Simulation summary

Calculations on Y4InTe2 (No. 63) with r²SCAN+rVV10 yield a mean Bader basin volume V_Bader of Y of 20.9 Å3, a mean Bader basin volume V_Bader of In of 48.2 Å3 and a mean Bader basin volume V_Bader of Te of 40.5 Å3.